Simulation summary

Formula; Case; Functional; Remark; Result
alpha-quartz SiO2(0001) bearing 9.7 geminal silanol groups per square nanometer; "C atom (in a molecule with no bond to the surface; bonded to 3 H and C; one of 2 alike) of intact adsorbed iPrOH, surface coverage 0.70 nm⁻²"; HSE06 ΔSCF on r2SCAN+rVV10 geometries; not checked against measurements; C 1s chemical shift with respect to C bonded to 3 H and C in isopropyl alcohol vapor, averaged over 2 atoms -0.33 eV
amorphous HfO2 with 6.7 OH groups/nm²; "C atom (in C12H29N3Ta; bonded to N and 3 C) of the adsorbed product of the step O-H* + Ta(NtBu)(NEt2)3 → O-Ta(NtBu)(NEt2)2* + HNEt2, surface coverage 0.84 nm⁻²"; HSE06 ΔSCF on r2SCAN+rVV10 geometries; "not checked against measurements; one small patch, and a learned potential made the glass; the product may have lower forms"; core-level C 1s binding-energy shift (relative to C bonded to N and 3 C in gaseous Ta(NtBu)(NEt2)3) -0.74 eV
clean TiN(100); "C atom (bonded to H and C, and to Ti of the surface; one of 2 alike) of intact adsorbed C2H2, surface coverage 0.86 nm⁻²"; r2SCAN ΔSCF on r2SCAN+rVV10 geometries; not checked against measurements; "C 1s core-level shift relative to C bonded to H and C in gas-phase C2H2 (adsorbate-free surface's work function added) -6.29 eV; initial-state part of the C 1s shift (relative to C bonded to H and C in gaseous C2H2, after adding the adsorbate-free surface's work function) -2.22 eV; final-state (screening) part of the C 1s shift (relative to C bonded to H and C in gaseous C2H2, after adding the adsorbate-free surface's work function) -4.07 eV"